According to r2SCAN+rVV10, Pm-3m Ti3AlN(110) on P4mm PbTiO3(100) (remark: this method failed a lab check: work of separation) has an ideal work of separation of 3.49 J/m^2. According to r2SCAN+rVV10, CaTi2O4(001) [Cmcm] grown on InGaN2(010) [Pmc21] [wurtzite (10-10)] (remark: this method failed a lab check: work of separation) has an ideal work of separation of 2.03 J/m^2. At the r2SCAN+rVV10 level, BaZnO2(01-12) [P3121] grown on InAs(100) [F-43m] shows an ideal work of separation of 1.19 J/m^2, a smallest cross-interface atomic separation of 2.09 Å and an interfacial dipole shift of -0.88 eV. At the r2SCAN+rVV10 level, Cd(0001) on Sr-ended SrSnO3(010) (orthorhombic perovskite structure) (remark: this method failed a lab check: a work of adhesion's change between two substrates) shows an ideal work of separation of 0.70 J/m^2, a W_ad (capped at 2γ_metal) of 0.70 J/m^2 and a θ_c of 58 degrees. According to r2SCAN+rVV10, P42/mnm IrO2(101) on P63/mmc Ti(10-11) has an ideal work of separation of 7.44 J/m^2, a smallest cross-interface atomic separation of 1.84 Å and an interfacial contact potential of 1.36 eV. At the r2SCAN+rVV10 level, LaZn5(10-10) [P6/mmm] grown on BaTiO3(100) [Amm2] (remark: this method failed a lab check: work of separation) shows an ideal work of separation of 2.23 J/m^2. At the r2SCAN+rVV10 level, La2TiO5(001) [Pnma] grown on BaB2Se6(001) [Cmce] shows an ideal work of separation of 0.33 J/m^2, a smallest cross-interface atomic separation of 3.03 Å and an interfacial dipole shift of -0.44 eV. According to r2SCAN+rVV10, ZrSi2(021) [Cmcm] grown on RuAl(100) [Pm-3m] has an ideal work of separation of 5.68 J/m^2, a smallest cross-interface atomic separation of 2.24 Å and an interfacial contact potential of 0.42 eV.